Compound  Case  Functional  Remark  Result
the aqueous oxidation of the Si-Ge bond of Si(GeH3)3-GeH3 (a cluster model of SiGe) by H2SO5  3 further explicit waters, etchant at 1 mol/L, its parts already together, one-step oxidation  ωB97M-V/C-PCM//B3LYP-D4  this method missed its lab check; the change with temperature is unreliable; probably too high, as this functional overestimates saddles with a long O-O bond; ωB97M-V's barriers for Ge and SiGe are far above those from measured etch rates  common logarithm of the transition-state theory (TST) rate per bond per second with 1 molar pre-associated etchant at 80 °C -11.1; common logarithm of the transition-state theory (TST) rate per bond per second with 1 molar pre-associated etchant at 130 °C -9.2
Si-O bond breaking by H2O in the water-solvated Si(OH)F₂-OSiH₃ cluster model of SiO₂  2 further explicit waters, in pure water, associative path  r2SCAN-D4/SMD//B3LYP-D4  this method missed its lab check; the change with temperature is unreliable  log10 of the per-bond transition state theory rate in s⁻¹ at 80 °C in pure H2O 4.2; log10 of the per-bond transition state theory rate in s⁻¹ at 160 °C in pure H2O 4.3
splitting of the BF₂-OSi(OH)₃ cluster (borosilicate glass model) at its B-O linkage by F⁻ in aqueous medium  3 further explicit waters, etchant at 1 mol/L, associative path  ωB97M-V/C-PCM//B3LYP-D4  this method missed its lab check; the change with temperature is unreliable; the vibrations don't confirm a saddle  per-bond log10 TST rate (rate in s⁻¹) for 1 M etchant at T = 80 °C -1.2
the aqueous oxidation of the Si-Si bond of SiH2(OH)-SiH3 (a cluster model of silicon) by H2SO5  3 further explicit waters, etchant at 1 mol/L, its parts already together, multistep oxidation  r2SCAN-D4/SMD//B3LYP-D4  this method missed its lab check; the change with temperature is unreliable  common logarithm of the transition-state theory (TST) rate per bond per second with 1 molar pre-associated etchant at 80 °C 3.6; common logarithm of the transition-state theory (TST) rate per bond per second with 1 molar pre-associated etchant at 130 °C 3.7
aqueous-phase reaction Si(OH)₃-Si(GeH₃)₃ + OH⁻ (Si–Si cleavage, SiGe cluster model)  3 further explicit waters, etchant at 1 mol/L, associative path  ωB97M-V/C-PCM//B3LYP-D4  this method missed its lab check; the change with temperature is unreliable  per-bond log10 TST rate (rate in s⁻¹) for 1 M etchant at T = 80 °C 5.1
Si–N bond cleavage in Si(CH₃)(NH₂)₂-NHSiH₃ (SiCN cluster model) by OH⁻ and N(CH₃)₄⁺ in aqueous solution  3 further explicit waters, etchant at 1 mol/L, its parts already together, associative path  ωB97M-V/C-PCM//B3LYP-D4  this method missed its lab check; the change with temperature is unreliable; ωB97M-V's Si-N barriers are far below those from measured etch rates  common logarithm of the transition-state theory (TST) rate per bond per second with 1 molar pre-associated etchant at 80 °C -0.7
wet chemical oxidation of the Si-Si bond in silicon (cluster model Si(SiH₃)(OH)₂-SiH₃) by aqueous HO₂⁻  6 further explicit waters, etchant at 1 mol/L, multistep oxidation  LC-ωPBE-D3(BJ)/SMD//B3LYP-D4  this method missed its lab check; the change with temperature is unreliable  per-bond log10 TST rate (rate in s⁻¹) for 1 M etchant at T = 80 °C 3.7
reaction of the OH⁻ anion with WO₂(OH)–OWO₂OH (model compound for WO₃) that cleaves the W–O linkage in water  3 further explicit waters, etchant at 1 mol/L, hydrolysis  ωB97M-V/C-PCM//B3LYP-D4  this method missed its lab check; the change with temperature is unreliable; the vibrations don't confirm a saddle; the metal has fewer neighbors than in many solids, so may react far more easily than its film; the metal may hold too few waters; ωB97M-V's barriers on metals are below measured ones; forms with a further bridge, which can be much lower, were left out  per-bond log10 TST rate (rate in s⁻¹) for 1 M etchant at T = 80 °C 8.2
oxidation of the Si-Si bond of Si(SiH₃)₃-SiH₃ (Si cluster model) by peracetic acid(aq) with HF(aq)  3 further explicit waters, etchant at 1 mol/L, its parts already together, multistep oxidation  ωB97M-V/C-PCM//B3LYP-D4  this method missed its lab check; the change with temperature is unreliable  common logarithm of the transition-state theory (TST) rate per bond per second with 1 molar pre-associated etchant at 80 °C -7.6
Si–O bond cleavage in Si(OSiH₃)₃-OSiH₃ (SiO₂ cluster model) by HF with HCl in aqueous solution  3 further explicit waters, etchant at 1 mol/L, its parts already together, associative path  r2SCAN-D4/SMD//B3LYP-D4  this method missed its lab check; the change with temperature is unreliable  common logarithm of the transition-state theory (TST) rate per bond per second with 1 molar pre-associated etchant at 80 °C 1.0
the aqueous cleavage of the Si-Si bond of Si(SiH3)3-SiH3 (a cluster model of silicon) by water (helped by NH3)  3 further explicit waters, etchant at 1 mol/L, associative path  PBE0-D3(BJ)/SMD//B3LYP-D4  this method missed its lab check; the change with temperature is unreliable  per-bond log10 TST rate (rate in s⁻¹) for 1 M etchant at T = 80 °C -4.4
the aqueous cleavage of the Si-C bond of SiF3-C2H5 (a cluster model of a low-k film, as made or after a plasma) by HF  3 further explicit waters, etchant at 1 mol/L, associative path  LC-ωPBE-D3(BJ)/SMD//B3LYP-D4  this method missed its lab check; the change with temperature is unreliable  per-bond log10 TST rate (rate in s⁻¹) for 1 M etchant at T = 80 °C -8.8
aqueous cleavage of the Si-O bond of Si(OH)2-O in the ring Si(OH)2O(SiH2O)4 (a cluster model of SiO2) by HO2⁻ (keeping its O-O bond)  3 further explicit waters, etchant at 1 mol/L, associative path  LC-ωPBE-D3(BJ)/SMD//B3LYP-D4  this method missed its lab check; the change with temperature is unreliable  per-bond log10 TST rate (rate in s⁻¹) for 1 M etchant at T = 80 °C 4.0
Ti–O bond cleavage by H₃PO₄ in the titanium silicate cluster model TiF₃-OSi(OH)₃ in aqueous solution  3 further explicit waters, etchant at 1 mol/L, a path on which the metal first binds the new group  LC-ωPBE-D3(BJ)/SMD//B3LYP-D4  this method missed its lab check; the change with temperature is unreliable; the metal has fewer neighbors than in many solids, so may react far more easily than its film; the metal may hold too few waters; ωB97M-V's barriers on metals are below measured ones; forms with a further bridge, which can be much lower, were left out  per-bond log10 TST rate (rate in s⁻¹) for 1 M etchant at T = 80 °C 5.7; per-bond log10 TST rate (rate in s⁻¹) for 1 M etchant at T = 160 °C 7.0
wet chemical oxidation of the Si-Si bond in silicon (cluster model Si(OH)₃-Si(SiH₃)₃) by aqueous HO₂⁻  3 further explicit waters, etchant at 1 mol/L, multistep oxidation  r2SCAN-D4/SMD//B3LYP-D4  this method missed its lab check; the change with temperature is unreliable  per-bond log10 TST rate (rate in s⁻¹) for 1 M etchant at T = 80 °C 6.0
Ge(GeH₃)(OH)₂-GeH₃ + H₂SO₅ reaction in water (Ge–Ge bond oxidation, Ge cluster model)  3 further explicit waters, etchant at 1 mol/L, its parts already together, multistep oxidation  LC-ωPBE-D3(BJ)/SMD//B3LYP-D4  this method missed its lab check; the change with temperature is unreliable; ωB97M-V's barriers for Ge and SiGe are far above those from measured etch rates  common logarithm of the transition-state theory (TST) rate per bond per second with 1 molar pre-associated etchant at 80 °C -7.0; common logarithm of the transition-state theory (TST) rate per bond per second with 1 molar pre-associated etchant at 130 °C -5.7
H₃PO₄-aided aqueous reaction of water with the SiCN model cluster SiF₃-NHSi(CH₃)₃ that breaks the Si–N bond  3 further explicit waters, etchant at 1 mol/L, associative path  LC-ωPBE-D3(BJ)/SMD//B3LYP-D4  this method missed its lab check; the change with temperature is unreliable; ωB97M-V's Si-N barriers are far below those from measured etch rates  per-bond log10 TST rate (rate in s⁻¹) for 1 M etchant at T = 80 °C 3.3; per-bond log10 TST rate (rate in s⁻¹) for 1 M etchant at T = 160 °C 5.3
the aqueous cleavage of the Sc-O bond of Sc(OH)F(H2O)-OSc(OH)2(H2O) (a cluster model of Sc2O3) by water  3 further explicit waters, in pure water, hydrolysis  ωB97M-V/SMD//B3LYP-D4  this method missed its lab check; the change with temperature is unreliable; the metal has fewer neighbors than in many solids, so may react far more easily than its film; the metal may hold too few waters; ωB97M-V's barriers on metals are below measured ones; forms with a further bridge, which can be much lower, were left out  log10 of the per-bond transition state theory rate in s⁻¹ at 80 °C in pure H2O 6.2
the aqueous oxidation of the Si-H bond of Si-H at a corner of a ten-atom cage cut from silicon and capped with H, as on a (111) face (a cluster model of silicon) by H2O2 with F⁻  3 further explicit waters, etchant at 1 mol/L, its parts already together, multistep oxidation  r2SCAN-D4/SMD//B3LYP-D4  this method missed its lab check; the change with temperature is unreliable  common logarithm of the transition-state theory (TST) rate per bond per second with 1 molar pre-associated etchant at 80 °C -0.7
the aqueous cleavage of the Si-N bond of SiF3-NHBH2 (a cluster model of SiBN) by HF  3 further explicit waters, etchant at 1 mol/L, associative path  LC-ωPBE-D3(BJ)/SMD//B3LYP-D4  this method missed its lab check; the change with temperature is unreliable; ωB97M-V's Si-N barriers are far below those from measured etch rates  per-bond log10 TST rate (rate in s⁻¹) for 1 M etchant at T = 80 °C 5.4
wet-etch step in which aqueous NH₂OH, reacting through its O, breaks the Ta-O bond of TaO(OH)₂-OTaO(OH)₂ (cluster model for Ta₂O₅)  3 further explicit waters, etchant at 1 mol/L, a path on which the metal first binds the new group  LC-ωPBE-D3(BJ)/SMD//B3LYP-D4  this method missed its lab check; the change with temperature is unreliable; the metal has fewer neighbors than in many solids, so may react far more easily than its film; the metal may hold too few waters; ωB97M-V's barriers on metals are below measured ones; forms with a further bridge, which can be much lower, were left out  per-bond log10 TST rate (rate in s⁻¹) for 1 M etchant at T = 80 °C 3.3
F⁻-mediated splitting of Si(OH)₂F-OSiH₃ (SiO₂ model cluster) at its Si–O bond under aqueous conditions  2 further explicit waters, etchant at 1 mol/L, associative path  DLPNO-CCSD(T)/CBS//B3LYP-D4 plus ωB97M-V/SMD solvation  this method missed its lab check; the change with temperature is unreliable  per-bond log10 TST rate (rate in s⁻¹) for 1 M etchant at T = 80 °C 4.8
cleavage of the Si–C bond in Si(CH₃)(OH)₂-CH₃, a molecular model of low-k organosilicate glass, by the F⁻ ion in water  3 further explicit waters, etchant at 1 mol/L, associative path  PBE0-D3(BJ)/SMD//B3LYP-D4  this method missed its lab check; the change with temperature is unreliable  per-bond log10 TST rate (rate in s⁻¹) for 1 M etchant at T = 80 °C -13.3
the aqueous cleavage of the Mo-O bond of MoO2(OH)-OMoO2OH (a cluster model of MoO3) by water  4 further explicit waters, in pure water, hydrolysis  LC-ωPBE-D3(BJ)/SMD//B3LYP-D4  this method missed its lab check; the change with temperature is unreliable; the metal has fewer neighbors than in many solids, so may react far more easily than its film; the metal may hold too few waters; ωB97M-V's barriers on metals are below measured ones; forms with a further bridge, which can be much lower, were left out  log10 of the per-bond transition state theory rate in s⁻¹ at 80 °C in pure H2O 8.0; log10 of the per-bond transition state theory rate in s⁻¹ at 160 °C in pure H2O 6.8
the aqueous cleavage of the Si-N bond of SiF3-N(CH3)2 (a cluster model of SiCN) by water  3 further explicit waters, in pure water, associative path  ωB97M-V/C-PCM//B3LYP-D4  this method missed its lab check; the change with temperature is unreliable; ωB97M-V's Si-N barriers are far below those from measured etch rates  log10 of the per-bond transition state theory rate in s⁻¹ at 80 °C in pure H2O 5.4; log10 of the per-bond transition state theory rate in s⁻¹ at 160 °C in pure H2O 5.2
Al-O bond breaking by H2O in the water-solvated Al(OH)F(H₂O)-OAl(OH)₂(H₂O) cluster model of Al₂O₃  3 further explicit waters, in pure water, hydrolysis  ωB97M-V/C-PCM//B3LYP-D4  this method missed its lab check; the change with temperature is unreliable; the metal has fewer neighbors than in many solids, so may react far more easily than its film; the metal may hold too few waters; ωB97M-V's barriers on metals are below measured ones; forms with a further bridge, which can be much lower, were left out  log10 of the per-bond transition state theory rate in s⁻¹ at 80 °C in pure H2O 5.4; log10 of the per-bond transition state theory rate in s⁻¹ at 160 °C in pure H2O 6.7
reaction of the NH₂O⁻ anion with Si(OH)₃–GeH₃ (model compound for SiGe) that cleaves the Si–Ge linkage in water  3 further explicit waters, etchant at 1 mol/L, associative path  PBE0-D3(BJ)/SMD//B3LYP-D4  this method missed its lab check; the change with temperature is unreliable; ωB97M-V's barriers for Ge and SiGe are far above those from measured etch rates  per-bond log10 TST rate (rate in s⁻¹) for 1 M etchant at T = 80 °C 5.7
Si nitride Si-N bond cleavage by HF₂⁻ (Si(NH₂)₃-NH₂ cluster, aqueous phase)  6 further explicit waters, etchant at 1 mol/L, associative path  r2SCAN-D4/SMD//B3LYP-D4  this method missed its lab check; the change with temperature is unreliable; ωB97M-V's Si-N barriers are far below those from measured etch rates  per-bond log10 TST rate (rate in s⁻¹) for 1 M etchant at T = 80 °C 9.2
reaction of the HF₂⁻ anion with WO₂(OH)–OWO₂OH (model compound for WO₃) that cleaves the W–O linkage in water  1 further explicit water, etchant at 1 mol/L, a path on which the metal first binds the new group  ωB97M-V/C-PCM//B3LYP-D4  this method missed its lab check; the change with temperature is unreliable; the metal has fewer neighbors than in many solids, so may react far more easily than its film; the metal may hold too few waters; with so few waters the barrier may be far off; ωB97M-V's barriers on metals are below measured ones; forms with a further bridge, which can be much lower, were left out  per-bond log10 TST rate (rate in s⁻¹) for 1 M etchant at T = 80 °C 6.3
aqueous cleavage of the Si-C bond of SiF3-CH=CH2 (a cluster model of a low-k film, as made or after a plasma) by water  3 further explicit waters, in pure water, associative path  DLPNO-CCSD(T)/CBS//B3LYP-D4 plus ωB97M-V/SMD solvation  this method missed its lab check; the change with temperature is unreliable  log10 of the per-bond transition state theory rate in s⁻¹ at 80 °C in pure H2O -8.4; log10 of the per-bond transition state theory rate in s⁻¹ at 160 °C in pure H2O -6.0
aqueous acid attack by H₃O⁺ on cluster-modeled low-k organosilicate (Si(CH₃)(OH)₂-OH) with hydrolytic Si-O bond rupture  3 further explicit waters, etchant at 1 mol/L, associative path  ωB97M-V/C-PCM//B3LYP-D4  this method missed its lab check; the change with temperature is unreliable; probably too high, as the hydronium must stay beside the bond  per-bond log10 TST rate (rate in s⁻¹) for 1 M etchant at T = 80 °C 0.2; per-bond log10 TST rate (rate in s⁻¹) for 1 M etchant at T = 160 °C 0.7
rupture of the Ge–O linkage of Ge(OH)₃-OH by HF acting together with H₃O⁺ in water  3 further explicit waters, etchant at 1 mol/L, its parts already together, associative path  r2SCAN-D4/SMD//B3LYP-D4  this method missed its lab check; the change with temperature is unreliable  common logarithm of the transition-state theory (TST) rate per bond per second with 1 molar pre-associated etchant at 80 °C 7.3